First-principles data

r²SCAN+rVV10 run on Pca2_1 Hf0.5Zr0.5O2 (011) slab in vacuum (4 cation layers), polar axis c, Hf and Zr in alternate planes, 1×2 cell, with 1 × (O²⁻ added on the positive face and O²⁻ taken off on the negative face) per 75 Å² cell, faces named by its polarization as cut (remark: not checked against measurements; the film left that phase as it relaxed, and what it became depends on the search) finished: ECoN in cation layer 1 (numbered from the positive face of the polarization) = 5.7, ECoN in cation layer 2 (numbered from the positive face of the polarization) = 6.2, ECoN in cation layer 3 (numbered from the positive face of the polarization) = 6.0, ECoN in cation layer 4 (numbered from the positive face of the polarization) = 5.1
r²SCAN+rVV10 run on t-HfO2 (001) slab in vacuum (P42/nmc, 5 cation layers), indices in the a, b, c = 3.6, 3.6, 5.2 Å setting, adsorbate-free (remark: not checked against measurements; it may have no barrier to the lower form; only metastable) finished: eff. coordination no., cation layer 1 from the surface, avg. of both faces = 4.6, eff. coordination no., cation layer 2 from the surface, avg. of both faces = 5.8, eff. coordination no., cation layer 3 from the surface, avg. of both faces = 6.1